Calculated properties

r2SCAN0 gives Pb₂GeTe₂Se (No. 15) a theoretical band-gap energy of 1.5 eV.